Within PBEsol, KCrBi2O7 in C2 (remark: doubtful) is found to have a density of states within about 0.4 eV of the Fermi level of 0.415 states/eV per atom.
Within PBEsol, TeZn in P63/mmc (lattice parameters set to MnTe values) is found to have a density of states within about 0.2 eV of the Fermi level of 0.282 states/eV per atom and a mean Fermi velocity of 5.139 10⁵ m/s.